Computed values

| Crystal | Symmetry | Case | Method | Remark | Result |
|---|---|---|---|---|---|
| SiO2 on Si(001) (model 2) | - | Si dangling bond (backed by three Si, a model of the Pb1 centre) near the interface, 1.1 Å into the Si from interface 2, total charge 0, reaction: Si• + HF → Si-F + H | r2SCAN meta-GGA | one path at one site in one model; the released atom ends up bonded, not free; an end point may not be fully relaxed; the products have a lower arrangement; only H's modes are counted; not checked against measurements | zero-point correction to the forward barrier (with hydrogen) -0.189 eV; zero-point correction to the forward barrier (with deuterium) -0.134 eV; zero-point correction to the reverse barrier (with hydrogen) -0.080 eV; zero-point correction to the reverse barrier (with deuterium) -0.057 eV; zero-point correction to the reaction energy (with hydrogen) -0.109 eV; zero-point correction to the reaction energy (with deuterium) -0.077 eV |
| fluorine interstitial in the subsurface region of Cu(111) | - | 3 F* per cell, areal density 5.9 nm⁻², weakest-binding one moved to its minimum-energy site 2.15–4.3 Å under the surface, other F* staying adsorbed | rev-vdW-DF2 | a host atom moved far off its site; metastable, as a structure with a displaced host atom lies lower | largest displacement of a host atom (in the cell, from all its F atoms together) 1.35 Å; strain energy of the host lattice (in the cell, from all its F atoms together) 2.34 eV |
| NiSi | Pnma, No. 62 | vacancy-mediated Sc diffusion, replacing nickel, paired with a nickel vacancy, b the shortest and c the longest axis | r2SCAN meta-GGA | not checked against measurements; the host rearranges differently round the pair and the lone vacancy; in the lowest pair an atom of Si has filled the Ni vacancy and left its own site empty | solute-vacancy binding energy (positive if they attract) 1.15 eV |
| CNH2(a) → CNH(a) + H(a) on the Pt(111) facet | - | - | optB88-vdW//rev-vdW-DF2 | the same calculation in rev-vdW-DF2 missed its lab check | activation barrier from the adsorbed reactant 1.50 eV |
| gaseous GeCl(NMe2) | - | name: chloro(dimethylamido)germanium | binary-encounter-Bethe (BEB) theory on G0W0 levels//ωB97X-D3(BJ) | not checked against measurements | electron energy at the peak of the ionization cross section 68 eV |
| InP | - | P on the In site complexed with substitutional Mg on the In site (P_In–Mg_In), charge +1, Cs symmetry, local vibrational mode: the 12th highest of 12 found about its light atoms, in a phonon gap | r2SCAN meta-GGA | its lab check passed, but had no case like this; further local modes may be missing | harmonic wavenumber 188 cm-1 |
| clean Mo(110) | - | band of the umbrella of CH3 bonded to three Mo (mixed with the antisymmetric deformation of CH3 bonded to three Mo; one mode per cell) at the reacting site after the step OMe* → O* + CH3* (earlier: OMe is adsorbed alone), simulation cell of 1.1 nm² | rev-vdW-DF2 | such values missed their lab check in r2SCAN+rVV10; the product may have lower forms | harmonic wavenumber 1261 cm-1 |
| aqueous Si–N bond cleavage in Si(NHSiH3)(NH2)2-NH2 (Si3N4 cluster model) by H2O with the assistance of NH3 | - | plus 3 explicit H2O, etchant conc. 1 M, proceeding associatively | PBE0-D3(BJ)/SMD//B3LYP-D4 | this method missed its lab check | Gibbs energy of the third transition state relative to the separated reactants (Si-N breaks, 25 °C) 1.2 kJ/mol; Gibbs energy of the product complex relative to the separated reactants (25 °C) -42.1 kJ/mol |
| amorphous InGaZnO4 with a surface OH density of 6.9 nm⁻² | - | band of the antisymmetric Si-Cl stretch of Cl bonded to Si (2 modes per cell) at the reacting site after the step O-Si(SiCl3)Cl2* + H2O → O-Si(SiCl3)Cl(OH)* + HCl (earlier: Si2Cl6 binds at O-H and loses Cl as HCl; SiCl3 = trichlorosilyl), simulation cell of 1.2 nm² | DFT (PBEsol) | such values missed their lab check in r2SCAN+rVV10; one small patch, and a learned potential made the glass; another conformer than in r2SCAN+rVV10; the product may have lower forms | harmonic wavenumber (intensity-weighted mean) 575 cm-1 |
| ZrO2:Ti (Pca2₁, Ti on 12.5% of cation sites) | - | (111) film, 0% biaxial strain, Zr28Ti4O64 SQS cell, homogeneous polarization switching via the tetragonal phase | DFT-LDA | the same calculation in r2SCAN+rVV10 missed its lab check; real films switch at far lower fields | intrinsic coercive field from the path's steepest slope (forward) 8.5 MV/cm; intrinsic coercive field from the path's steepest slope (backward) 11.2 MV/cm |
| parallel bilayer of Sb2Te3 in AbCaB CaBcA stacking | - | sites labeled bottom to top, uppercase for anions and lowercase for cations | rev-vdW-DF2 | not checked against measurements; sensitive to the choice of valence shells | interlayer spacing between the facing atomic planes 2.751 Å |
| HF2⁻ attack on a Si(GeH3)(OH)2-GeH3 cluster representing SiGe with Si–Ge bond rupture in aqueous medium | - | plus 6 explicit H2O, etchant conc. 1 M, proceeding associatively | ωB97M-V/SMD//B3LYP-D4 | this method missed its lab check; the change with temperature is unreliable; ωB97M-V's barriers for Ge and SiGe are far above those from measured etch rates | Gibbs energy barrier at 80 °C (largest rise from the reactants or any minimum reached first) 60.2 kJ/mol; log10 of the Eyring rate per bond in s⁻¹ (80 °C, 1 mol/L of etchant) 4.0 |
| (110) surface of α-PdCl2 | - | ligand transfer Cl* + Hacac → acac* + HCl, which hands acac to a top Pd atom (originally bonded to 4 Cl), cell area 1.55 nm² | HSE06-D3(BJ)//r2SCAN+rVV10 | r2SCAN+rVV10 missed its lab check on barriers; a lower path may exist; the saddle may be that of another motion | activation barrier (from the adsorbed state) 2.79 eV; transition-state energy (relative to the separated reactants) 2.09 eV; reverse barrier (from an intermediate) 0.02 eV |
| the reaction SiH3N(CH3)2* → N(CH3)2* + SiH3* on Si-terminated tetragonal WSi2(112) precovered with 9.6 CO per nm² | - | 1.24 nm² cell | harmonic transition-state theory on optB88-vdW//rev-vdW-DF2 | the same calculation in rev-vdW-DF2 missed its lab check on clean surfaces' barriers; the surface itself rearranges; the layer rearranges into a lower form than its reference; an adsorbed state may be short-lived; the layer has a lower arrangement that the search missed; counts from the reactant's rearranged layer; the top may be too high, as its layer is in a higher form than the reactant's; the search may have missed a lower arrangement of the layer; may include a further rebuilding of the surface; the layer is metastable; may be too fast, as any rise to the separated fragments isn't counted | log10 of the forward rate constant in s⁻¹ (200 °C) -1.2; log10 of the forward rate constant in s⁻¹ (300 °C) 0.9; log10 of the forward rate constant in s⁻¹ (400 °C) 2.5 |
| AuAl2 | Fm-3m | Hf on Au's site, rich limits set by the pure elements or spontaneous vacancies, ignoring other compounds | optB86b-vdW on r2SCAN geometries | not checked against measurements | solution energy (Au-rich, Hf from bulk Hf) 3.62 eV; solution energy (Al-rich, Hf from bulk Hf) 2.30 eV |
| amorphous-phase TiSi2O6 | - | one HCl molecule | rev-vdW-DF2 on r2SCAN+rVV10 geometries | not checked against measurements; a learned potential made the glass; for the intact gas, which may also react with the glass; in some cells counted from a lower form of the glass | solution energy at the lowest site (from the free gas, negative if bound, median over 5 cells) -0.42 eV |